DFT results

HSE06 (partly with r²SCAN force constants) + T-matrix and Boltzmann transport run on β-SiC, substitutional Au impurity at the C site, +3 charge state, 1 × 10²⁰ defects per cm³, excluding phonon scattering by free carriers (remark: the same calculation in r2SCAN missed its lab check on dopants that give free carriers; the defect's scattering is probably a little low; from a small supercell, whose images affect the defect strongly) finished: reduction of the lattice thermal conductivity at 300 K = 70 %, added thermal resistivity at 300 K = 4.3 m K/kW